Calculations on a Cl atom (in Cl3Si; bonded to Si, and to Mg of the surface; Cl-Si 2.19 Å, Cl-surface Mg 2.67 Å; one of 2 alike) of the adsorbed product of the step Si2Cl6 → SiCl3* + SiCl3* (SiCl3 = trichlorosilyl) on bare MgO(100) surface (surface coverage 0.71 nm⁻²) with r2SCAN on r2SCAN+rVV10 geometries (remark: the product may have lower forms) yield a net Bader charge of the chlorine atom in the ground state of -0.80 e, an atoms-in-molecules (AIM) charge on Cl with the core vacancy present and its charge counted of -0.05 e and an adsorbate Bader electron gain in the core-hole state (overstates charge transfer) of 0.12.
Calculations on gaseous GaMe2(StBu) (name: (tert-butanethiolato)dimethylgallium) with binary-encounter-Bethe (BEB) theory on G0W0 levels//ωB97X-D3(BJ) (remark: not checked against measurements) yield a 10 eV total electron ionisation (EI) cross-section of 0.338 Å², a 12 eV total electron ionisation (EI) cross-section of 1.44 Å², a 15 eV total electron ionisation (EI) cross-section of 4.21 Å², a 20 eV total electron ionisation (EI) cross-section of 10.2 Å², a 30 eV total electron ionisation (EI) cross-section of 18.4 Å² and a 50 eV total electron ionisation (EI) cross-section of 24.7 Å².
Calculations on La in place of Si in the a-SiO₂ stack between TaN(001) electrodes, with an added 4.0 O/nm² (in the a-SiO₂ dielectric, 9.6 Å from the terminating plane of the electrode at interface 1, first shell of 4 O, density per area 8.0×10¹³ cm⁻²) with LAK (remark: one site in one model; the defect moves or rebonds away from this site) yield a charge state at the electrode Fermi level of -1 e, a Bader electron transfer from the defect to the electrode of -0.41 and a net atomic charge of La from Bader analysis of 2.24 e.
With r2SCAN+rVV10, we obtain for the reaction P-O + CH3OH → P-OCH3 + H-O of one molecule with one P-O bond in phosphosilicate glass (PSG) with P:Si = 1:8 (Si₃₂P₄O₇₄ model) (attack on P with 4 O ligands, at one bond of length 1.59 Å selected for a low TS, leaving O attached to 1 P and 1 Si at 136° relative to the bond) (remark: the glass is a bond-switching model; the highest of 2 saddles; the H passes by way of another atom; a higher saddle may lie on the way) a zero-point energy (ZPE) contribution to the transition state energy, referenced to the isolated molecule and the empty glass of -0.05 eV.
With DD-PBE0 on HSE06 geometries, we obtain for a C–Hf defect pair (CO–HfZr) in monoclinic zirconia (q = +1, S = 1/2, 3-fold coordinated O site with a mean Zr–O distance of 2.09 Å, approximate C1 symmetry) a sum of C atomic spin populations of 0.70 electrons, a sum of Hf atomic spin populations of 0.02 electrons, a sum of O atomic spin populations of 0.22 electrons and a sum of Zr atomic spin populations of 0.07 electrons.
With r2SCAN, we obtain for Cu-doped ZnTe (F-43m, 5.6×10²⁰ cm⁻³, 3.12% of Zn sites substituted) (periodically repeated neutral impurity, at the pure host's r2SCAN+rVV10 lattice constants, SOC not included) (remark: the same calculation in HSE06 missed its lab check) an increase in the optical gap ΔEg,opt of 0.162 eV, an optical (conductivity) effective mass of holes of 0.566 m0 and an unscreened plasma energy ħω_p of 1.16 eV.
Calculations on the reaction Si-C + CH3OH → Si-OCH3 + H-C of one molecule with one Si-C bond in amorphous SiOCN (hydrogen content 11 at.%, cell composition Si₄₀O₄₀N₁₈C₁₀H₁₄) (at one 1.98 Å bond picked for a low transition state and for a low product, with the attacked Si bonded to 2 O, 1 N and 1 C, and the leaving C to 2 H and 2 Si at angles of 97°, 109° and 140° to the bond, in the product) with r2SCAN+rVV10 (remark: the glass is a bond-switching model) yield a distance of the departing carbon atom from the attacked silicon atom of 3.59 Å, a Si–O_mol distance at the attacked Si of 1.61 Å, a d(O_molecule–H_transferred) of 2.15 Å and an internuclear distance r from the migrating H to the leaving-group C of 1.09 Å.
With transition-state theory with Eckart tunneling on r2SCAN-D4//ωB97X-D3(BJ), we obtain for the gas-phase ligand-exchange reaction HfH₃F + SiH₄ → HfH₄ + SiH₃F (remark: not checked against measurements) a log10 rate constant (cm3 molecule-1 s-1, 100 °C, high-P limit) of -28.7, a log10 rate constant (cm3 molecule-1 s-1, 200 °C, high-P limit) of -24.6, a log10 rate constant (cm3 molecule-1 s-1, 300 °C, high-P limit) of -22.1 and a log10 rate constant (cm3 molecule-1 s-1, 400 °C, high-P limit) of -20.4.
Calculations on a C–S defect pair (CN–SN) in AlN (aluminum nitride) (charge +1, spin 1/2, about Cs symmetry, nucleus: Al with 3 N at 1.85 to 1.86 Å and 1 S at 2.21 Å, 3.15 Å from the atom with the most spin) with PBEsol on HSE06 geometries (remark: the isotropic part lacks core polarization) yield a ²⁷Al isotropic hyperfine coupling constant of 6.33 MHz and a ²⁷Al anisotropic hyperfine constant b (A∥ = a + 2b) of 0.56 MHz.
With rev-vdW-DF2//r2SCAN+rVV10, we obtain for the reaction GaCl(g) + NH2* → NH(GaHCl)* (insertion in a surface bond) at a surface In atom on H-terminated InN(0001) apart from the reaction site (fractional H surface coverage 0.75, In-H at a neighbouring site, slab supercell with 1.30 nm² surface area per side) (remark: not checked against measurements; other bonds change too; the surface rearranged as it relaxed) a reaction energy from separated reactants to product of -0.70 eV.
With r2SCAN+rVV10, we obtain for the band of the antisymmetric Mo-O stretch of O bonded to Mo (one mode per cell) at the reacting site after the step O-H* + MoO2Cl2 → O-MoO2Cl* + HCl on TiN(111) with the next N layer sites fully taken by O and one third of the O capped with H (computational cell 0.9 nm² in area) (remark: such values missed their lab check in r2SCAN+rVV10; an idealized termination; the product may have lower forms) a harmonic vibrational wavenumber ν̃ of 952 1/cm and an ω_harm (D in place of H) of 942 1/cm.
Calculations on oxygen adatom on fluorine-precovered rhodium (111) (9.9 × 10¹⁴ F atoms/cm²) (slab area 1.01 × 10⁻¹⁴ cm² per cell) with rev-vdW-DF2 (remark: this method missed its lab check on clean surfaces) yield an energy of formation from H₂O(g) and H₂(g) of 0.80 eV and an adsorption energy difference from the bare surface (positive if weaker) of 0.58 eV.
Calculations on the first transition state in the aqueous cleavage of the Si-O bond of SiF3-OHf(OH)3 (a cluster model of a silicate of Hf) by HF with H3O⁺ (3 further explicit waters, etchant at 1 mol/L, its parts already together, associative path; at this point: Si-F forms) with B3LYP-D4/C-PCM yield a Si(central)–O(leaving) bond length of 1.584 Å, a modulus of the imaginary frequency ωi of 96 1/cm, a Si···F distance for the bond being formed of 2.406 Å and a bond angle between the attacking and departing groups of 83 degrees.
Calculations on a N–vacancy defect pair (NO–VLa) in A-lanthanum oxide (charge +2, at a 4-fold site of O, C1 symmetry, local vibrational mode: the 3rd highest of 3) with r2SCAN yield a normalized kinetic energy distribution (KED) weight in the mode for a neighboring O atom 1.27 Å away from the defect's N of 0.43, a normalized kinetic energy distribution (KED) weight in the mode for a neighboring O atom 1.25 Å away from the defect's N of 0.38 and a mode kinetic energy fraction on the defect N of 0.18.
With BEEF-vdW on rescaled rev-vdW-DF2 geometries, we obtain for interstitial O in the subsurface of ferromagnetic Co(0001) (2 O adatoms per cell (4.2 nm⁻²), the most weakly bound one moved to its preferred site between 2.15 and 4.3 Å deep while the rest remain adsorbed) (remark: the same calculation in rev-vdW-DF2 missed its lab check on pure metals) a ΔE relative to on-surface O of 2.50 eV.
Calculations on Mg/Hf co-substituted AlN in the layered hexagonal phase, kept flat, with cation-site fractions of 16.7% and 16.7%, respectively (epitaxially strained to the (0001) plane of the wurtzite phase at +2% biaxial strain, single Al₃₂Mg₈Hf₈N₄₈ SQS) with HSE06 on r2SCAN+rVV10 geometries (remark: this method missed its lab check) yield a calculated band gap Eg (counting any defect levels) of 2.0 eV.